Calculated properties

formula  case  functional  remark  result
cleavage of the Si–Si bond in the Si cluster model Si(SiH3)(OH)2-SiH3 by aqueous F⁻  with 4 extra explicit water molecules and 1 M etchant, via an associative route  DLPNO-CCSD(T)/CBS//B3LYP-D4 plus ωB97M-V/SMD solvation  this method missed its lab check; the change with temperature is unreliable  common logarithm of the transition-state theory (TST) rate per bond per second in 1 molar etchant at 80 °C 4.5
the aqueous cleavage of the Si-O bond of Si(CH3)2(OH)-OSi(OH)3 (a cluster model of a low-k organosilicate) by H2PO4⁻  3 further explicit waters, etchant at 1 mol/L, associative path  LC-ωPBE-D3(BJ)/SMD//B3LYP-D4  this method missed its lab check; the change with temperature is unreliable; a lower path may exist  common logarithm of the transition-state theory (TST) rate per bond per second in 1 molar etchant at 80 °C -2.2; common logarithm of the transition-state theory (TST) rate per bond per second in 1 molar etchant at 160 °C -1.3
aqueous cleavage of the Si-O bond of SiF-O at a corner of the cube Si8O12, whose other corners bear H (a cluster model of SiO2) by HF2⁻  with 3 extra explicit water molecules and 1 M etchant, via an associative route  r²SCAN-D4/SMD//B3LYP-D4  this method missed its lab check; the change with temperature is unreliable  common logarithm of the transition-state theory (TST) rate per bond per second in 1 molar etchant at 80 °C 5.1
reaction of aqueous HF2⁻ with Si(SiH3)3-Cl (a cluster model of Si after halogen etching) that breaks the Si-Cl bond  no extra explicit H2O, [etchant] = 1 M, associative mechanism  PBE0-D3(BJ)/SMD//B3LYP-D4  this method missed its lab check; the change with temperature is unreliable; rough, as its top isn't a saddle; with so few waters the barrier may be far off  common logarithm of the transition-state theory (TST) rate per bond per second in 1 molar etchant at 80 °C 7.1
aqueous oxidation of the Si-As bond of SiH2(OH)-AsH2 (a cluster model of arsenic-doped silicon) by H2O2 with F⁻  1 mol dm⁻³ preassociated etchant, 3 further water molecules treated explicitly, oxidation in more than one elementary step  LC-ωPBE-D3(BJ)/SMD//B3LYP-D4  this method missed its lab check; the change with temperature is unreliable  log10 of the Eyring rate constant per bond (s⁻¹) at 80 °C and 1 M preassociated etchant -3.3
SiH(SiH3)F-SiH3 + H2O2 + F⁻ in water, oxidation at the Si-Si bond (cluster model of silicon)  1 mol dm⁻³ preassociated etchant, 3 further water molecules treated explicitly, oxidation in more than one elementary step  LC-ωPBE-D3(BJ)/SMD//B3LYP-D4  this method missed its lab check; the change with temperature is unreliable  log10 of the Eyring rate constant per bond (s⁻¹) at 80 °C and 1 M preassociated etchant 1.5
aqueous cleavage of the Si-C bond of Si(OH)2-CH2 in the ring Si(OH)2CH2(SiH2CH2) (a cluster model of SiC or SiCO) by acid hydrolysis with H3O⁺  explicit solvation by 3 extra waters, 1 molar etchant, direct channel, not via an adduct  ωB97M-V/C-PCM//B3LYP-D4  this method missed its lab check; the change with temperature is unreliable; probably too high, as the hydronium must stay beside the bond  common logarithm of the transition-state theory (TST) rate per bond per second in 1 molar etchant at 80 °C -5.3; common logarithm of the transition-state theory (TST) rate per bond per second in 1 molar etchant at 160 °C -3.7
reaction of the OH⁻ anion with Si(OH)3–Ge(GeH3)3 (model compound for SiGe) that cleaves the Si–Ge linkage in water  with 3 extra explicit water molecules and 1 M etchant, via an associative route  r²SCAN-D4/SMD//B3LYP-D4  this method missed its lab check; the change with temperature is unreliable; ωB97M-V's barriers for Ge and SiGe are far above those from measured etch rates  common logarithm of the transition-state theory (TST) rate per bond per second in 1 molar etchant at 80 °C 4.6
reaction of the HF2⁻ anion with Sn(OH)2F–OSn(OH)3 (model compound for SnO2) that cleaves the Sn–O linkage in water  3 additional explicit waters, etchant concentration 1 mol/L, via initial coordination of the entering group to the metal  ωB97M-V/C-PCM//B3LYP-D4  this method missed its lab check; the change with temperature is unreliable; the metal has fewer neighbors than in many solids, so may react far more easily than its film; the metal may hold too few waters; ωB97M-V's barriers on metals are below measured ones; forms with a further bridge, which can be much lower, were left out  common logarithm of the transition-state theory (TST) rate per bond per second in 1 molar etchant at 80 °C 1.5
the aqueous cleavage of the Hf-O bond of Hf(OH)3-OHf(OH)3 (a cluster model of HfO2) by water  2 further explicit waters, in pure water, hydrolysis  LC-ωPBE-D3(BJ)/SMD//B3LYP-D4  this method missed its lab check; the change with temperature is unreliable; the metal has fewer neighbors than in many solids, so may react far more easily than its film; the metal may hold too few waters; ωB97M-V's barriers on metals are below measured ones; forms with a further bridge, which can be much lower, were left out  common logarithm of the transition-state theory (TST) rate per bond per second in pure water at 80 °C 5.1; common logarithm of the transition-state theory (TST) rate per bond per second in pure water at 160 °C 6.5
Si-C oxidation in Si(OH)2F-CH3 (carbon-doped oxide low-k cluster model) by H2O2 with F⁻, aqueous  1 mol dm⁻³ preassociated etchant, 3 further water molecules treated explicitly, oxidation in more than one elementary step  ωB97M-V/C-PCM//B3LYP-D4  this method missed its lab check; the change with temperature is unreliable; probably too high, as this functional overestimates saddles with a long O-O bond  log10 of the Eyring rate constant per bond (s⁻¹) at 80 °C and 1 M preassociated etchant -9.5
reaction of the HF2⁻ anion with Si(OH)3–Ge(SiH3)3 (model compound for SiGe) that cleaves the Si–Ge linkage in water  with 3 extra explicit water molecules and 1 M etchant, via an associative route  PBE0-D3(BJ)/SMD//B3LYP-D4  this method missed its lab check; the change with temperature is unreliable; ωB97M-V's barriers for Ge and SiGe are far above those from measured etch rates  common logarithm of the transition-state theory (TST) rate per bond per second in 1 molar etchant at 80 °C 3.5
acid hydrolysis of the Si–O bond in the SiO2 cluster model Si(OH)2F-OSi(OH)3 by aqueous H3O⁺  no extra explicit H2O, [etchant] = 1 M, associative mechanism  ωB97M-V/C-PCM//B3LYP-D4  this method missed its lab check; the change with temperature is unreliable; with so few waters the barrier may be far off  common logarithm of the transition-state theory (TST) rate per bond per second in 1 molar etchant at 80 °C -0.5; common logarithm of the transition-state theory (TST) rate per bond per second in 1 molar etchant at 160 °C 2.0
the aqueous cleavage of the Si-H bond of Si(SiH3)(OH)2-H (a cluster model of silicon) by NH2O⁻  3 further explicit waters, etchant at 1 mol/L, associative path  LC-ωPBE-D3(BJ)/SMD//B3LYP-D4  this method missed its lab check; the change with temperature is unreliable; a lower path may exist  common logarithm of the transition-state theory (TST) rate per bond per second in 1 molar etchant at 80 °C 2.1
H3PO4-mediated Al–Sb bond scission in the AlSb model cluster Al(OH)2(H2O)-SbH2 in water  3 additional explicit waters, etchant concentration 1 mol/L, via initial coordination of the entering group to the metal  LC-ωPBE-D3(BJ)/SMD//B3LYP-D4  this method missed its lab check; the change with temperature is unreliable; the metal has fewer neighbors than in many solids, so may react far more easily than its film; the metal may hold too few waters; ωB97M-V's barriers on metals are below measured ones  common logarithm of the transition-state theory (TST) rate per bond per second in 1 molar etchant at 80 °C 7.4
aqueous cleavage of the Zn-O bond of Zn(OH)(H2O)2-OZn(OH)(H2O)2 (a cluster model of an oxide of In, Ga, Zn or Sn, such as IGZO or ITO) by HF2⁻ with NH4⁺  pathway with the new ligand coordinating to the metal first, 3 additional explicit waters, preformed etchant complex at 1 mol/L  ωB97M-V/C-PCM//B3LYP-D4  this method missed its lab check; the change with temperature is unreliable; the metal has fewer neighbors than in many solids, so may react far more easily than its film; the metal may hold too few waters; ωB97M-V's barriers on metals are below measured ones; forms with a further bridge, which can be much lower, were left out  log10 of the Eyring rate constant per bond (s⁻¹) at 80 °C and 1 M preassociated etchant 3.5
Si–H oxidation in SiH(SiH3)2–H (Si model cluster) by HO2⁻(aq)  6 additional explicit water molecules, 1 M etchant, stepwise oxidation  ωB97M-V/C-PCM//B3LYP-D4  this method missed its lab check; the change with temperature is unreliable  common logarithm of the transition-state theory (TST) rate per bond per second in 1 molar etchant at 80 °C -0.9
wet-etch step in which the Ge-O bond of the SiGe oxide model Ge(OH)F2-OSiH3 is acid-hydrolyzed with aqueous H3O⁺  with 3 extra explicit water molecules and 1 M etchant, via an associative route  PBE0-D3(BJ)/SMD//B3LYP-D4  this method missed its lab check; the change with temperature is unreliable; probably too high, as the hydronium must stay beside the bond  common logarithm of the transition-state theory (TST) rate per bond per second in 1 molar etchant at 80 °C 3.9; common logarithm of the transition-state theory (TST) rate per bond per second in 1 molar etchant at 160 °C 3.6
hydrolysis of the Ge–O bond of Ge(OH)3-OSiH3 (a cluster model of SiGe oxide) in aqueous solution  in neat water with 4 additional explicit waters, associative route  r²SCAN-D4/SMD//B3LYP-D4  this method missed its lab check; the change with temperature is unreliable  common logarithm of the transition-state theory (TST) rate per bond per second in pure water at 80 °C 5.9; common logarithm of the transition-state theory (TST) rate per bond per second in pure water at 160 °C 5.2
the aqueous oxidation of the Ge-Ge bond of Ge(GeH3)2(OH)-GeH3 (a cluster model of germanium) by peracetic acid with HF  3 further explicit waters, etchant at 1 mol/L, its parts already together, multistep oxidation  r²SCAN-D4/SMD//B3LYP-D4  this method missed its lab check; the change with temperature is unreliable; ωB97M-V's barriers for Ge and SiGe are far above those from measured etch rates  log10 of the Eyring rate constant per bond (s⁻¹) at 80 °C and 1 M preassociated etchant 2.3
oxidation of the Si-Si bond in the silicon cluster model Si(SiH3)3-SiH3 by H2SO5 in aqueous solution  microsolvated by 3 additional waters, 1 M etchant with its components preassociated, oxidation in a single step  PBE0-D3(BJ)/SMD//B3LYP-D4  this method missed its lab check; the change with temperature is unreliable; another saddle is lower in this method  log10 of the Eyring rate constant per bond (s⁻¹) at 80 °C and 1 M preassociated etchant -6.3; log10 of the Eyring rate constant per bond (s⁻¹) at 130 °C and 1 M preassociated etchant -5.1
aqueous oxidation of the Ge-Ge bond of GeH3-GeH3 (a cluster model of germanium) by H2O2  +3 explicit H2O, 1 M etchant, 1-step oxidation  ωB97M-V/C-PCM//B3LYP-D4  this method missed its lab check; ωB97M-V's barriers for Ge and SiGe are far above those from measured etch rates  common logarithm of the transition-state theory (TST) rate per bond per second in 1 molar etchant at 25 °C -17.7
reaction of the OH⁻ anion with In(OH)2(H2O)–AsH2 (model compound for InAs) that cleaves the In–As linkage in water  with 4 extra water molecules treated explicitly, 1 mol L⁻¹ etchant, via hydrolysis  r²SCAN-D4/SMD//B3LYP-D4  this method missed its lab check; the change with temperature is unreliable; the metal has fewer neighbors than in many solids, so may react far more easily than its film; the metal may hold too few waters; ωB97M-V's barriers on metals are below measured ones  common logarithm of the transition-state theory (TST) rate per bond per second in 1 molar etchant at 80 °C -2.3
the aqueous cleavage of the Ga-O bond of GaF2(H2O)-OGa(OH)2(H2O) (a cluster model of Ga2O3) by HF2⁻  3 further explicit waters, etchant at 1 mol/L, a path on which the metal first binds the new group  PBE0-D3(BJ)/SMD//B3LYP-D4  this method missed its lab check; the change with temperature is unreliable; the metal has fewer neighbors than in many solids, so may react far more easily than its film; the metal may hold too few waters; ωB97M-V's barriers on metals are below measured ones; forms with a further bridge, which can be much lower, were left out  common logarithm of the transition-state theory (TST) rate per bond per second in 1 molar etchant at 80 °C 9.3